CaMgAg₄ in F4̄3m was studied in r²SCAN, where its average volume per atom equals 21 Å3/atom.